Simulation summary

At the DFT (r2SCAN) level, F8Pb2Rh (P-1, #2) shows a nearest-neighbour bond length d(Rh–F) of 1.88 Å and a nearest-neighbour bond length d(Pb–F) of 2.35 Å.
According to r²SCAN+rVV10, Br6Cs2GeMg (Fm-3m, #225) has a nearest-neighbour bond length d(Mg–Br) of 2.67 Å, a nearest-neighbour bond length d(Ge–Br) of 2.77 Å and a nearest-neighbour bond length d(Cs–Br) of 3.84 Å.
According to r²SCAN+rVV10, C14H15NO4 (C2/c, #15) has a nearest-neighbour bond length d(H–N) of 1.03 Å, a nearest-neighbour bond length d(C–H) of 1.08 Å, a nearest-neighbour bond length d(H–O) of 1.21 Å, a nearest-neighbour bond length d(C–O) of 1.24 Å and a dNN(C–C) of 1.39 Å.
At the DFT (r2SCAN) level, Si5Ta6 (Ibam, #72) shows a nearest-neighbour bond length d(Ta–Si) of 2.47 Å and a dNN(Si–Si) of 2.50 Å.
At the DFT (r2SCAN) level, CuGa2MgPd2 (P-3m1, #164) shows a nearest-neighbour bond length d(Pd–Ga) of 2.57 Å and a nearest-neighbour bond length d(Mg–Cu) of 2.68 Å.
At the r²SCAN+U level, Cs2F6NiZn (R-3m, #166) shows a nearest-neighbour bond length d(Zn–F) of 2.03 Å, a nearest-neighbour bond length d(Ni–F) of 2.05 Å and a nearest-neighbour bond length d(Cs–F) of 2.99 Å.
According to r²SCAN+rVV10, C15H18N2O5 (P-1, #2) has a nearest-neighbour bond length d(H–O) of 0.98 Å, a nearest-neighbour bond length d(H–N) of 1.03 Å, a nearest-neighbour bond length d(C–H) of 1.08 Å, a nearest-neighbour bond length d(C–O) of 1.22 Å, a nearest-neighbour bond length d(C–N) of 1.33 Å and a dNN(C–C) of 1.38 Å.
According to r²SCAN+U, FeLi2O7P2 (P2_1, #4) has a nearest-neighbour bond length d(P–O) of 1.51 Å, a nearest-neighbour bond length d(Li–O) of 1.90 Å and a nearest-neighbour bond length d(Fe–O) of 2.04 Å.
According to r²SCAN+rVV10, AgBaSe2TeY (Cmcm, #63) has a nearest-neighbour bond length d(Ag–Se) of 2.63 Å, a nearest-neighbour bond length d(Ag–Te) of 2.76 Å, a nearest-neighbour bond length d(Y–Se) of 2.93 Å and a nearest-neighbour bond length d(Ba–Se) of 3.37 Å.
At the r²SCAN+rVV10 level, K3Pm2TbTe6 (C2/m, #12) shows a nearest-neighbour bond length d(Tb–Te) of 3.11 Å, a nearest-neighbour bond length d(Pm–Te) of 3.16 Å and a nearest-neighbour bond length d(K–Te) of 3.47 Å.
At the r²SCAN+rVV10 level, As2F14H2Zn (P-1, #2) shows a nearest-neighbour bond length d(H–F) of 0.97 Å, a nearest-neighbour bond length d(As–F) of 1.69 Å and a nearest-neighbour bond length d(Zn–F) of 2.00 Å.
At the DFT (r2SCAN) level, In2Y (Imma, #74) shows a dNN(In–In) of 2.86 Å and a nearest-neighbour bond length d(Y–In) of 3.28 Å.
According to DFT (r2SCAN), Cd2GaMg6 (P-62m, #189) has a nearest-neighbour bond length d(Mg–Ga) of 2.80 Å and a nearest-neighbour bond length d(Mg–Cd) of 2.94 Å.
According to DFT (r2SCAN), IrPd4Pt4 (I4/mmm) has a nearest-neighbour bond length d(Ir–Pt) of 2.75 Å, a dNN(Pt–Pt) of 2.75 Å and a nearest-neighbour bond length d(Pd–Pt) of 2.76 Å.
At the DFT (r2SCAN) level, F12NaRb2Rh3 (R-3m, #166) shows a nearest-neighbour bond length d(Rh–F) of 1.96 Å, a nearest-neighbour bond length d(Na–F) of 2.25 Å and a nearest-neighbour bond length d(Rb–F) of 2.90 Å.
According to r²SCAN+rVV10, BiCsI6K2 (R3, #146) has a nearest-neighbour bond length d(Bi–I) of 3.08 Å, a nearest-neighbour bond length d(K–I) of 3.43 Å and a nearest-neighbour bond length d(Cs–I) of 3.70 Å.